compound & symmetry & functional & c$_{44}$ [GPa] & isotropic Poisson ratio (VRH) & polycrystalline longitudinal sound velocity [km s⁻¹] & polycrystalline shear wave velocity [km s⁻¹] & Debye temperature Θ$_{D}$ from the average sound velocity [K] \\
\hline
hexagonal HfSiC$_{2}$ & P6$_{3}$mc & SevenNet-0 (machine-learned potential) & 45.28 & 0.341 & 6.181 & 3.038 & 431.8 \\
trigonal Zn$_{6}$SSe$_{5}$ & P3m1 & PET-MAD-S 1.6 (machine-learned potential) & 24.74 & 0.296 & 4.476 & 2.408 & 284.6 \\